Simulation summary

Formula & Symmetry & System & Functional & Result \\
\hline
rhombohedral KIF₆ & No. 148 & - & r²SCAN & minimum optical phonon frequency ω_min at the Γ point (imaginary modes negative) -97.80 1/cm; relative permittivity ε_r (electronic contribution, averaged over directions) 2.387; directionally averaged long-wavelength refractive index 1.545; double refraction (n_e − n_o) 0.032 \\
tetragonal Au₂AlBSe₄ & No. 82 & - & PBEsol & minimum optical phonon frequency ω_min at the Γ point (imaginary modes negative) -25.93 1/cm \\
Ga2AlN2As & P3m1 & on the lattice of Ga2AlN2P & r²SCAN & minimum optical phonon frequency ω_min at the Γ point (imaginary modes negative) 71.25 1/cm \\
tetragonal Au₄Al₃ & No. 139 & - & PBEsol & minimum optical phonon frequency ω_min at the Γ point (imaginary modes negative) 40.67 1/cm \\